{"compound": "Cr₂Ru", "space_group": "Fd-3m", "method": "LDA", "density of states within about 0.4 eV of the Fermi level [states/eV per atom]": 0.826}